{"formula": "Ga4Rb4SiBr12", "sg": "R3", "xc": "r2SCAN+rVV10", "density [g/cm³]": 3.59, "cohesive energy [eV/atom]": 3.07}
{"formula": "AsSeI", "sg": "P21/c", "xc": "r2SCAN+rVV10", "density [g/cm³]": 5.17, "energy above competing phases [meV/atom]": -21, "cohesive energy [eV/atom]": 2.59}
{"formula": "NbAs", "sg": "Fm-3m", "case": "no spin", "xc": "r2SCAN meta-GGA", "density [g/cm³]": 7.67, "states at Fermi level [per eV per atom]": 0.90, "experiment": "NbAs (tetragonal, I41md): density = 7.93 g/cm³"}
{"formula": "BaGe2As2", "sg": "P42mc", "xc": "r2SCAN meta-GGA", "density [g/cm³]": 5.34, "energy above competing phases [meV/atom]": -17, "cohesive energy [eV/atom]": 3.73, "experiment": "density = 5.37 g/cm³ (single crystal, measured density)"}